wurtzite AlN (P63mc), -2% biaxial strain in the (0001) plane by PBE => calculated E_gap 4.33 eV [experiment: unstrained AlN (adamantine, P63mc): band gap = 6.2 eV (300 K)]
Pt7Li (Fm-3m), on the lattice of Pt7Cu by r2SCAN+SOC => density of states N(E) averaged over approximately EF ± 0.2 eV 1.104 states/eV per atom
Cs2Al2Br3Cl3 (No. 42), using the Cs2Tl2Br3Cl3 cell parameters by HSE06@PBE (remark: doubtful: a control may not isolate what it is meant to, or may not be quite as described) => calculated E_gap 2.81 eV
ScGa2AlO6 (No. 8) by PBE => conduction-band effective mass 0.34 m₀
SiGe5N8 (No. 6), +2.25% [010]/[001] shear strain by HSE06 => calculated E_gap 3.66 eV
BiNbSe4 (No. 187), -2.4% (0001) biaxial strain by PBE+D3(BJ) (remark: doubtful) => out-of-plane strain ε⊥ for the (0001) orientation 1.781 %
Ni8GeSi7 (No. 8) by PBE => density of states N(E) averaged over approximately EF ± 0.4 eV 0.297 states/eV per atom
Pb2RuO4 (I4/mmm) by r2SCAN => density of states N(E) averaged over approximately EF ± 0.2 eV 0.526 states/eV per atom